First-principles data

C10H6Cd2Cl4CuN4O4 (C2/c, #15) / r2SCAN+rVV10 / electron density of states mass: 18 m_e / effective density of conduction states at 300 K: 2e+21 per cm³ / distance to the next conduction band of its spin: 0.21 eV / hole mass: 1.5 m_e / hole density of states mass: 4.7 m_e / effective density of valence states at 300 K: 2.6e+20 per cm³
Sr3RhN3 (P63/m, #176) / r2SCAN meta-GGA / bulk modulus: 71 GPa
Rb2IF (P4/nmm) / r2SCAN + SOC / r2SCAN gap with the coupling: 4.50 eV
C20H20N4O6S2 (P-1, #2) / r2SCAN+rVV10 shifted to the HSE06 gap / refractive index at long wavelengths: 1.83 / electronic permittivity: 3.35 / refractive index at 589 nm: 1.89 / birefringence at long wavelengths: 0.449 / birefringence at 589 nm: 0.520 / Abbe number: 17
SrCa2IrO6 (P21/c) / r2SCAN shifted to the HSE06 gap / refractive index at long wavelengths: 2.28 / electronic permittivity: 5.19 / refractive index at 589 nm: 2.63 / birefringence at long wavelengths: 0.119 / birefringence at 589 nm: 0.319 / onset of direct absorption at 1 per μm: 2.31 eV
C2H6NaO3PSe (P21/c, #14) / HSE06 hybrid DFT / calculated least direct gap: 5.16 eV / calculated band gap with spin-orbit coupling: 5.16 eV
BaAu6In4 (P-6, #174) / r2SCAN meta-GGA / permittivity at 633 nm (ε1): -14 / permittivity at 633 nm (ε2): 14
CaRh2Sn2 (P4/nmm, #129) / r2SCAN meta-GGA (remark: metallic, and in good metals electrons carry most of the heat) / bulk over shear modulus: 4.25 / longitudinal sound speed: 4.30 km/s / transverse sound speed: 1.82 km/s / mean sound speed: 2.06 km/s / Debye temperature: 221 K / minimum lattice thermal conductivity: 0.57 W/(m K)